Calculations on the reaction Bi (adatom) + Si (top layer) → Bi (top layer) + Si (adatom) (incorporation of an adatom) on adsorbate-free Si(001)-(2×1) strained biaxially by +3.0% in the surface plane (surface cell area 2.51 nm²) with r2SCAN+rVV10 (remark: not checked against measurements; a bare dimer is flat rather than buckled in some state; on this stretched face a flat dimer may be lower) yield an energy change on incorporation (negative if favorable) of -0.21 eV.